DD-r²SCANH predicts that cubic Hf₃SnO₈ (P4̄3m) has a computed lowest direct band-gap energy E_dir of 6.673 eV.
optB88-vdW predicts that monoclinic Zn₃CdSSe₂Te (Cm) (remark: doubtful: it includes the strain energy of another functional's geometry) has a heat of formation of -0.63 eV atom⁻¹.